DFT results

| Compound | System | Theory | Remark | BDE(0 K) [eV] |
|---|---|---|---|---|
| the gas-phase dissociation dmae → CH2NMe2 + HCHO | parent molecule: 2-dimethylaminoethoxyl radical | CCSD(T)//ωB97X-D3(BJ) | not checked against measurements | 0.13 |
| the gas-phase dissociation MnBr(CO)5 → MnBr(CO)4 + CO | - | ωB97M-V//ωB97X-D3(BJ) | not checked against measurements | 1.13 |
| dissociation of SnFI₃ into SnFI₂ and I in the gas phase | - | CCSD(T)//ωB97X-D3(BJ) | not checked against measurements | 2.32 |
| gas-phase dissociation HfCp2(OMe) → HfCp(OMe) + Cp | - | PBE0-D3(BJ)//ωB97X-D3(BJ) | not checked against measurements | 4.36 |